When triclinic sodium lithium iridium oxide (Na3LiIrO4) in P-1 is calculated with r²SCAN, the ΔEf is -1.5 eV per atom.
We ran PBE on rhombohedral gallium aluminum oxide (GaAlO3) in R3c and found that its ΔEf is -2.4 eV per atom.
When LuAcO3 in Pnma is calculated with r²SCAN, the ΔEf is -3.8 eV per atom.
When tetragonal barium nickel ruthenium arsenide (BaNiRuAs2) in I-4m2 is calculated with r²SCAN, the ΔEf is -0.7 eV per atom.
We ran r²SCAN+rVV10 on tetragonal manganese beryllium phosphide (MnBe2P2) in P4_2/nmc and found that its ΔEf is -0.4 eV per atom.
When orthorhombic dysprosium silver selenide (DyAgSe2) in P2_12_12_1 is calculated with r²SCAN, the ΔEf is -1.4 eV per atom.
We ran PBE on MnAuSn in F-43m and found that its ΔEf is 0.0 eV per atom.
We ran r²SCAN+rVV10 on IrTeBr in C2/m and found that its ΔEf is -0.3 eV per atom.
We ran r²SCAN on monoclinic copper rhodium oxide (Cu4Rh5O10) in C2/m and found that its ΔEf is -0.8 eV per atom.
We ran rev-vdW-DF2 on rhombohedral yttrium zirconium nitride (YZrN) in R-3m (no spin) and found that its ΔEf is -1.2 eV per atom.
When monoclinic cobalt palladium chloride (CoPdCl4) in P2_1/m is calculated with r²SCAN+U, the ΔEf is -0.8 eV per atom.
We ran HSE06 on tetragonal La6Mn4P4O7 in P-4m2 and found that its ΔEf is -2.5 eV per atom.
When tetragonal Ba2Mn3Sb2O2 in I4/mmm is calculated with r²SCAN+rVV10, the ΔEf is -1.5 eV per atom.
We ran HSEsol on orthorhombic thallium copper zirconium telluride (TlCuZrTe3) in Cmcm and found that its ΔEf is -0.7 eV per atom.
When monoclinic lithium yttrium bromide (LiY3Br4) in P2_1/m is calculated with r²SCAN+D4, the ΔEf is -1.5 eV per atom.
We ran PBE on hexagonal cesium chromium telluride (CsCr3Te3) in P6_3/m and found that its ΔEf is -0.4 eV per atom.
When HfFe5 in R-3m is calculated with r²SCAN, the ΔEf is -0.1 eV per atom.
When tetragonal PtBe3 intermetallic in I4/mmm is calculated with r²SCAN, the ΔEf is -0.5 eV per atom.
When monoclinic rubidium calcium silicide (Rb2CaSi4) in P2_1/m is calculated with r²SCAN, the ΔEf is -0.2 eV per atom.
When vaterite-type YBO3 in C2/c is calculated with HSE06, the ΔEf is -3.3 eV per atom.
We ran r²SCAN on CuMo3S3 in P63/mmc and found that its ΔEf is -0.5 eV per atom.
We ran r²SCAN on monoclinic copper gold oxide (Cu3Au2O6) in C2 and found that its ΔEf is -0.5 eV per atom.
When SrCaCdP2 in P3m1 is calculated with r²SCANh, the ΔEf is -1.1 eV per atom.
We ran r²SCAN+U on monoclinic sodium vanadium oxide (NaV4O8) in Pm and found that its ΔEf is -2.4 eV per atom.
When Hf4CoNi in I422 (no spin) is calculated with r²SCAN, the ΔEf is -0.2 eV per atom.
When Mo2Te3S in Cm is calculated with r²SCAN+D4, the ΔEf is -0.4 eV per atom.
We ran PBE on hexagonal manganese palladium arsenide (MnPdAs) in P-62m and found that its ΔEf is -0.2 eV per atom.
We ran r²SCAN+rVV10 on monoclinic ZnGaAsTe in Cc and found that its ΔEf is -0.4 eV per atom.
We ran PBE on μ-Ta6Fe7 and found that its ΔEf is -0.2 eV per atom.
When Na3PdH7 in R-3m is calculated with r²SCAN, the ΔEf is -0.2 eV per atom.
We ran HSEsol on tetragonal copper cadmium indium selenide (CuCd2InSe4) in I-42m and found that its ΔEf is -0.7 eV per atom.
We ran r²SCAN on BiCuSCl2 in Cmcm and found that its ΔEf is -0.7 eV per atom.